With rev-vdW-DF2, we obtain for the Cl_Co defect 3.8 Å beneath the Si-terminated (111) surface of CoSi2 a height of Cl above the clean surface's top atoms of -3.51 Å, a displacement of Cl from the lattice site of 0.27 Å, a distance from Cl to the nearest Si of 2.60 Å, a Bader charge of Cl of -0.80 e and a largest displacement of a host atom of 0.74 Å.
With rev-vdW-DF2, we obtain for Cl substituting for one Ru atom at a depth of 0.7 Å in Ru(10-10) (optimized geometry has Cl off its nominal site) a height of Cl above the clean surface's top atoms of 1.18 Å, a displacement of Cl from the lattice site of 1.93 Å, a distance from Cl to the nearest Ru of 2.43 Å, a Bader charge of Cl of -0.48 e and a largest displacement of a host atom of 0.06 Å.
With rev-vdW-DF2, we obtain for Cl in place of one Cu atom 3.7 Å below the Cu(110) surface a height of Cl above the clean surface's top atoms of -3.29 Å, a displacement of Cl from the lattice site of 0.45 Å, a distance from Cl to the nearest Cu of 2.46 Å, a Bader charge of Cl of -0.54 e and a largest displacement of a host atom of 0.40 Å.
With rev-vdW-DF2, we obtain for Al/Ru-terminated RuAl(110) with one Ru atom 2.1 Å below the surface replaced by Cl a height of Cl above the clean surface's top atoms of -2.48 Å, a displacement of Cl from the lattice site of 0.36 Å, a distance from Cl to the nearest Al of 2.51 Å, a distance from Cl to the nearest Ru of 2.69 Å, a Bader charge of Cl of -0.89 e and a largest displacement of a host atom of 0.22 Å.